Simulation summary

| formula | symmetry | method | remark | largest atomic magnetic moment [μ_B] | saturation magnetisation μ_0M_s [T] | unsigned degree of spin polarisation at E$_F$ [%] | energy of the lowest non-ferromagnetic order relative to the ferromagnetic state [meV per magnetic atom] |
|---|---|---|---|---|---|---|---|
| Pt2O3 | P-1 | r²SCAN | the magnetic order is undecided | 0.35 | 0.03 | 27 | -1 |